Compound & Symmetry & System & Theory & Remark & Result \\
\hline
Pu$_{2}$Au$_{2}$In & No. 127 & - & HSE06 & not the ground state & computed electronic band gap 0.00 eV \\
TiSn$_{2}$PtS$_{8}$ & No. 8 & pressure: 4 GPa & r2SCAN+rVV10 & - & mean atomic volume 19.3 Å3/atom \\
Rh$_{3}$NiAl$_{4}$ & No. 123 & - & AM05 & - & electronic DOS in a window of about ±0.2 eV centered on the Fermi energy 0.402 states/eV per atom \\
AsSeI & No. 12 & - & LDA & - & m$_{h}$* (harmonic average over directions) 0.688 mₑ \\